hydroxylated α-cristobalite SiO₂(101) (single silanols, 4.9 OH/nm²), surface O atom (bonded to Si, and to Cr of the adsorbate; 0.4 Å below the adsorbate-free surface's top heavy atom) beside the adsorbed product of the step O-H* + CrO2Cl2 → O-CrO2Cl* + HCl, areal coverage of 0.61 per square nanometer by r²SCAN ΔSCF on r²SCAN+rVV10 geometries (remark: its lab check passed, but had no case like this; the product may have lower forms; less sure, as electrons probably drifted into a level that the hole pulls down) -> BE(O 1s) relative to E_vac of the surface prior to adsorption (single-line experimental calibration) 538.21 eV, O 1s binding energy shift relative to the substrate peak 0.24 eV, final-state component of the O 1s CLS (referenced to the substrate line) -1.04 eV
solid La(ptac)3(bipy), P1̄ molecular solid, 2 f.u. in each primitive cell, hypothetical packing borrowed from the analogous cerium compound by r²SCAN-D4//rev-vdW-DF2 (remark: the same calculation in rev-vdW-DF2 missed its lab check on differences between like compounds) -> magnitude of the static lattice energy (vibrations neglected) 197.0 kJ mol⁻¹, ΔH_subl at 298 K (est., static energy less 2RT) 192.0 kJ mol⁻¹, change in D4 dispersion energy on sublimation (static, gas minus crystal) 116.7 kJ mol⁻¹
reaction Ru(dmpd)2* + O* → Ru(CH3C(CH)CHC(CH2)CH3)(dmpd)* + OH* on Ru(0001) precovered with 7.5 O per nm², 1.59 nm² cell, dmpd: 2,4-dimethylpentadienyl by harmonic transition-state theory on RPBE//rev-vdW-DF2 (remark: may be too fast, as any rise to the separated fragments isn't counted) -> log₁₀(k1/s⁻¹), forward step, per site with θ = 1 for each adsorbed reactant, T = 200 °C -6.4, log₁₀(k1/s⁻¹), forward step, per site with θ = 1 for each adsorbed reactant, T = 300 °C -3.0, log₁₀(k1/s⁻¹), forward step, per site with θ = 1 for each adsorbed reactant, T = 400 °C -0.6
amorphous Ta₂O₅ with a surface OH density of 4.7 nm⁻², adsorbed product of the step O-H* + TiCl4 → O-TiCl3* + HCl, areal coverage of 0.79 per square nanometer by r²SCAN on r²SCAN+rVV10 geometries (remark: one small patch, and a learned potential made the glass; the surface is metastable, as it has a lower form; the product may have lower forms) -> adsorbate-induced vacuum level shift relative to the adsorbate-free surface 1.10 eV
elementary step NiCl₂* → NiCl* + Cl* on NiSi(111) (Ni/Si termination, N(CH₃)₂ precoverage 3.5 nm⁻²), supercell area of 1.16 nm² by rev-vdW-DF2 (remark: this method missed its lab check on clean surfaces' barriers; the layer rearranges into a higher form than its reference, and a lower one may exist) -> Ea of the reverse step, with the products adsorbed apart as the reference 1.27 eV, transition-state energy relative to the gas-phase reactant -2.90 eV, transition-state destabilization relative to the clean surface, both energies referenced to the gas (positive = less stable) 1.04 eV
4H-SiC(0001) surface with each topmost Si atom terminated by one H, band of the symmetric C-H stretch of CH3 bonded to N (6 modes per cell) at the reacting site after the step Si-H* + Hf(NMe2)4 → Si-Hf(NMe2)3* + HNMe2, 1.0 nm² surface cell by r²SCAN+rVV10 (remark: the product may have lower forms) -> average length of the bonds undergoing the stretching vibration 1.101 Å, Cartesian spring constant between the bonded atoms along the internuclear axis 27.6 eV/Å²
MgO, Li_Mg–Hᵢ, charge -1, spin 1/2, about C3v symmetry, nucleus: Mg with 1 H at 1.97 Å and 6 O at 2.10 to 2.14 Å, 1.97 Å from the atom with the most spin, mean of 3 alike by HSE06 hybrid DFT (remark: this charge is never the stable one; the isotropic part lacks core polarization) -> ²⁵Mg Fermi contact term a_iso 2.83 MHz, anisotropic ²⁵Mg hyperfine coupling constant b (A∥ = a + 2b) -0.59 MHz
hexagonal La₂O₃, Al_La–Ge_La, charge -3, atom: Al with 4 O at 1.76 to 1.80 Å, part of the defect by r2SCAN meta-GGA -> ground-state Bader charge of Al 2.46 e
fourth intermediate in the aqueous cleavage of the Si-N bond of Si(NH2)(OH)2-N(SiH3)2 (a cluster model of silicon nitride) by two HF, 3 further explicit waters, etchant at 1 mol/L, its parts already together, associative path; at this point: adduct by ωB97M-V/SMD//B3LYP-D4 -> Wiberg bond index of the Si–N bond to the leaving group 0.42, charge of the central Si in Knizia's intrinsic atomic orbital scheme 1.86 e, IAO charge q(N) of the leaving atom -1.09 e
oxygen vacancy in amorphous indium–gallium–magnesium oxide (In:Ga:Mg atomic ratio 1:1:1), O-site coordination 1 In + 2 Ga + 1 Mg, mean of 4 sites by HSE06 hybrid DFT (remark: a learned potential made the glass; not checked against measurements; the RPA puts such levels lower in energy; at some sites another trap is over 1 eV lower) -> charge-state transition level (2+/0) under the CBM 0.25 eV, Ec − E(+2/0), both charge states taken after any downhill hop 0.04 eV, ε(+2/0) below the CBM, with both charge states at the same site 0.25 eV
a single Au adatom on W(110) under 1.5% of biaxial tension by transition-state theory on PBEsol with r²SCAN+rVV10's prefactor (remark: not checked against measurements) -> single-path hopping rate in the most favorable direction at 25 °C 3.4e+07 s⁻¹, single-path hopping rate in the most favorable direction at 100 °C 2.7e+08 s⁻¹, single-path hopping rate in the most favorable direction at 250 °C 2.8e+09 s⁻¹, single-path hopping rate in the most favorable direction at 400 °C 1e+10 s⁻¹
m-HfO₂, C_O–Sc_Hf, charge +1, spin 1, on the O site with 3 Hf at a mean 2.08 Å, about C1 symmetry, nucleus: Sc with 6 O at 2.06 to 2.19 Å and 1 C at 2.31 Å, part of the defect, 2.31 Å from the atom with the most spin by PBEsol on HSE06 geometries (remark: not checked against measurements; the ground state is unsure) -> ⁴⁵Sc quadrupolar coupling constant CQ 15.5 MHz